compound, space group, theory, remark, result
Ra₂SrCaBr₈, "C2/m, no. 12", DFT-PBEsol, without LO-TO splitting, highest optical phonon frequency at Γ 156 cm-1
MgHg₂Se₂Te, "Imm2, no. 44", DFT-r2SCAN, -, lowest ω_opt(Γ) (< 0 if imaginary) 20.98 cm-1
PdAlO₂, "R3̄m, no. 166", SevenNet-0 (machine-learned potential), -, polycrystalline shear modulus in the Voigt-Reuss-Hill approximation 78.30 GPa; Hill Young's modulus E_H 207.9 GPa; elastic stiffness c11 306.3 GPa; elastic stiffness c12 133.5 GPa; elastic stiffness c13 105.5 GPa; elastic stiffness c33 553.0 GPa
In2AlGaTe4, Cm, GAM, doubtful: it relaxed to a cell whose proportions differ from the given one's by over 8%, cell volume per atom 39.1 Å^3/atom